Simulation summary

| crystal | symmetry | system | method | Wad on Fe(001) (PBEsol) [J/m2] |
|---|---|---|---|---|
| tetragonal LuPt2Si2 | #129 | partner: Fe(001), face: (0 0 1) | PBEsol | 3.90 |